DFT results

When Hf2V3Rh (space group R-3m) is calculated with LDA, the density of states within about 0.4 eV of the Fermi level is 0.965 states/eV per atom.
When the PbFCl-type cerium(III) oxychloride(100) surface (6.0 Å film) is calculated with LDA (remark: doubtful: it includes the strain energy of another functional's geometry), the surface energy is 0.99 J/m2.